We ran PET-OMAD-S+D3(BJ) (machine-learned potential) on wurtzite MgSe (P63mc) and found that its mean lattice thermal conductivity at 300 K is 9.652 W/(m K), its lattice thermal conductivity across the c axis at 300 K is 9.088 W/(m K), its lattice thermal conductivity along the c axis at 300 K is 10.78 W/(m K) and its mean lattice thermal conductivity at 300 K with a single isotope of each element is 10.08 W/(m K). When CdI2-type HfS2 is calculated with r2SCAN+D3(BJ), the mean lattice thermal conductivity at 300 K is 13.66 W/(m K), the lattice thermal conductivity across the c axis at 300 K is 19.07 W/(m K), the lattice thermal conductivity along the c axis at 300 K is 2.824 W/(m K) and the mean lattice thermal conductivity at 300 K with a single isotope of each element is 13.76 W/(m K). When InN (F-43m) is calculated with PBEsol, the mean lattice thermal conductivity at 300 K is 115.9 W/(m K) and the mean lattice thermal conductivity at 300 K with a single isotope of each element is 117.4 W/(m K). When InN (P63mc) is measured, the thermal conductivity is 1.2 W/(cm K). We ran r2SCAN on beta-Ga2O3 (C2/m) (+1.5% biaxial strain in the (010) plane) and found that its mean lattice thermal conductivity at 300 K is 16.66 W/(m K) and its mean lattice thermal conductivity at 300 K with a single isotope of each element is 16.82 W/(m K). As measured, unstrained Ga2O3 (β, C2/m) has a thermal conductivity of 21 W/(m K). When cubic LiRuSbZr (F-43m) is calculated with r2SCAN, the mean lattice thermal conductivity at 300 K is 17.76 W/(m K) and the mean lattice thermal conductivity at 300 K with a single isotope of each element is 19.33 W/(m K). When cubic AlP is calculated with PET-OMAD-S (machine-learned potential), the mean lattice thermal conductivity at 300 K is 86.45 W/(m K) and the mean lattice thermal conductivity at 300 K with a single isotope of each element is 86.45 W/(m K). As measured, it has a thermal conductivity of 92 W/(m K) (cubic). When wurtzite SZn is calculated with PET-OMat-S (machine-learned potential), the mean lattice thermal conductivity at 300 K is 32.49 W/(m K), the lattice thermal conductivity across the c axis at 300 K is 32.47 W/(m K), the lattice thermal conductivity along the c axis at 300 K is 32.54 W/(m K) and the mean lattice thermal conductivity at 300 K with a single isotope of each element is 35.75 W/(m K). As measured, SZn (phase not stated) has a thermal conductivity of 0.27 W/(cm K) (300 K, pulse method). As measured, SZn (wurtzite, P63mc) has a thermal conductivity of 27 W/(m K) (in the basal plane). As measured, SZn (zincblende, F-43m) has a thermal conductivity of 26.4 W/(m K) (273 K, natural mineral). We ran PBEsol on Hg5S2Se3 (R3m) (remark: doubtful: two programs disagree under PBEsol) and found that its mean lattice thermal conductivity at 300 K is 0.847 W/(m K) and its mean lattice thermal conductivity at 300 K with a single isotope of each element is 0.850 W/(m K). When hexagonal ClMg2N (P63/mmc) is calculated with PET-OMat-S (machine-learned potential), the mean lattice thermal conductivity at 300 K is 8.440 W/(m K), the lattice thermal conductivity across the c axis at 300 K is 10.34 W/(m K), the lattice thermal conductivity along the c axis at 300 K is 4.646 W/(m K) and the mean lattice thermal conductivity at 300 K with a single isotope of each element is 8.839 W/(m K). We ran PET-OMAD-S+D3(BJ) (machine-learned potential) on rhombohedral ISY (R-3m) and found that its mean lattice thermal conductivity at 300 K is 1.859 W/(m K), its lattice thermal conductivity across the c axis at 300 K is 2.351 W/(m K), its lattice thermal conductivity along the c axis at 300 K is 0.875 W/(m K) and its mean lattice thermal conductivity at 300 K with a single isotope of each element is 1.864 W/(m K). We ran PET-OMat-S+D3(BJ) (machine-learned potential) on monoclinic BeP (C2/m) and found that its mean lattice thermal conductivity at 300 K is 43.94 W/(m K) and its mean lattice thermal conductivity at 300 K with a single isotope of each element is 43.94 W/(m K). We ran PET-OMAD-S (machine-learned potential) on orthorhombic Al2GaN3 (Cmc21) and found that its mean lattice thermal conductivity at 300 K is 95.60 W/(m K) and its mean lattice thermal conductivity at 300 K with a single isotope of each element is 99.19 W/(m K). When InAlP2 (P-4m2) (+2% biaxial strain in the (001) plane) is calculated with PET-OMat-S+D3(BJ) (machine-learned potential), the mean lattice thermal conductivity at 300 K is 34.63 W/(m K), the lattice thermal conductivity across the c axis at 300 K is 39.91 W/(m K), the lattice thermal conductivity along the c axis at 300 K is 24.08 W/(m K) and the mean lattice thermal conductivity at 300 K with a single isotope of each element is 34.72 W/(m K). We ran PBEsol on AgMg2GaSe4 (I-42m) (remark: doubtful) and found that its mean lattice thermal conductivity at 300 K is 2.455 W/(m K), its lattice thermal conductivity across the c axis at 300 K is 2.511 W/(m K), its lattice thermal conductivity along the c axis at 300 K is 2.344 W/(m K) and its mean lattice thermal conductivity at 300 K with a single isotope of each element is 2.486 W/(m K). We ran PET-MAD-S 1.6 (machine-learned potential) on rhombohedral AlN (R3m) and found that its mean lattice thermal conductivity at 300 K is 206.6 W/(m K), its lattice thermal conductivity across the c axis at 300 K is 230.0 W/(m K) and its mean lattice thermal conductivity at 300 K with a single isotope of each element is 206.8 W/(m K). In the lab, AlN (2H, P63mc) shows a thermal conductivity of 2.85 W/(cm K). In the lab, AlN (wurtzite, P63mc) shows a thermal conductivity of 2.85 W/(cm K), or 285 W/(m K) (300 K, highest measured value). We ran PET-OMAD-S (machine-learned potential) on PNO (I212121) and found that its mean lattice thermal conductivity at 300 K is 48.02 W/(m K) and its mean lattice thermal conductivity at 300 K with a single isotope of each element is 48.07 W/(m K).